{"compound": "ordered WSe0.75Te1.25", "space_group": "Pm, no. 6", "method": "r²SCAN+D3(BJ)", "electronic density of states near the Fermi level (within about 0.4 eV) [states/eV per atom]": 0.213}
{"compound": "MgAgAs-type ScAuSn", "method": "PET-MAD-S 1.6 (machine-learned potential)", "polycrystalline longitudinal sound velocity [km/s]": 4.135, "speed of sound (shear waves, polycrystal) [km/s]": 2.224, "Debye temperature from elastic wave velocities [K]": 261.9}
{"compound": "CoRh4Al5", "space_group": "P4/m", "system": "at 20 GPa", "method": "GGA-PBEsol", "electronic density of states near the Fermi level (within about 0.2 eV) [states/eV per atom]": 0.255}
{"compound": "K5NaSe3", "space_group": "P-62m, no. 189", "system": "using the K5AgSe3 cell parameters", "method": "GGA-PBEsol", "remark": "doubtful", "hole effective mass m_h* harmonically averaged over directions [mₑ]": 1.255}